First-principles data

the gas-phase reaction Si(CH3)3(OCH3) + cyclo[CH2SiH2CH2SiH2] → Si(CH3)3(CH2SiH2CH2SiH2OCH3), second reactant: a molecular model of a carbosilane ring of two Si; surface modeled: a low-k organosilicate by transition-state theory with Eckart tunneling on r2SCAN-D4//ωB97X-D3(BJ) (remark: not checked against measurements) → log10 k at 100 °C (high-pressure limit, k in cm³ molecule⁻¹ s⁻¹) -39.5, log10 k at 200 °C (high-pressure limit, k in cm³ molecule⁻¹ s⁻¹) -34.6, log10 k at 300 °C (high-pressure limit, k in cm³ molecule⁻¹ s⁻¹) -31.4, log10 k at 400 °C (high-pressure limit, k in cm³ molecule⁻¹ s⁻¹) -29.1
oxidative addition reaction Rh(Me-amd)(CO)(g) + NH3(g) → RhH(Me-amd)(NH2)(CO)(g), Me-amd: N,N'-dimethylacetamidinate by transition-state theory with Eckart tunneling on PBE0-D3(BJ)//ωB97X-D3(BJ) (remark: the same calculation in ωB97M-V missed its lab check on rates; may be far slower at low pressure; the pair may be trapped as a complex) → log10 k at 100 °C (high-pressure limit, k in cm³ molecule⁻¹ s⁻¹) -14.3, log10 k at 200 °C (high-pressure limit, k in cm³ molecule⁻¹ s⁻¹) -14.2, log10 k at 300 °C (high-pressure limit, k in cm³ molecule⁻¹ s⁻¹) -14.1, log10 k at 400 °C (high-pressure limit, k in cm³ molecule⁻¹ s⁻¹) -14.0
gas-phase reaction CoCp(CO)2 + SiH(NH2)3 → CoH(CO)2 + Si(NH2)3(cyclo[CHCHCHCHCH]), second reactant: a molecular model of a hydride on nitride; surface modeled: silicon nitride by transition-state theory with Eckart tunneling on PBE0-D3(BJ)//ωB97X-D3(BJ) (remark: not checked against measurements; another of the model's groups binds in the highest saddle, which may lie too low; needs a change of spin, so may be far slower) → log10 of the high-pressure rate constant k∞ (cm³ molecule⁻¹ s⁻¹) on the triplet potential energy surface at T = 100 °C -32.5, log10 of the high-pressure rate constant k∞ (cm³ molecule⁻¹ s⁻¹) on the triplet potential energy surface at T = 200 °C -28.0, log10 of the high-pressure rate constant k∞ (cm³ molecule⁻¹ s⁻¹) on the triplet potential energy surface at T = 300 °C -25.7, log10 of the high-pressure rate constant k∞ (cm³ molecule⁻¹ s⁻¹) on the triplet potential energy surface at T = 400 °C -24.1
the gas-phase ligand exchange B(CH3)3 + SiH2Cl2 → BCl(CH3)2 + SiH2ClCH3 by transition-state theory with Eckart tunneling on PW6B95-D3(BJ)//ωB97X-D3(BJ) (remark: not checked against measurements) → log10 k at 100 °C (high-pressure limit, k in cm³ molecule⁻¹ s⁻¹) -37.7, log10 k at 200 °C (high-pressure limit, k in cm³ molecule⁻¹ s⁻¹) -32.9, log10 k at 300 °C (high-pressure limit, k in cm³ molecule⁻¹ s⁻¹) -29.8, log10 k at 400 °C (high-pressure limit, k in cm³ molecule⁻¹ s⁻¹) -27.5